DFT results

Task: estimate the rVV10 result for rhombohedral carbonyl sulfide (R3m, rhombohedral) (+2% biaxial strain parallel to (10-10), zero out-of-plane strain).
Answer: conduction-band effective mass 1.48 m_e

Q: What does rSCAN give for tetragonal Rb2SI4 (I4/mmm, tetragonal)?
A: The conduction-band effective mass is 0.54 m_e.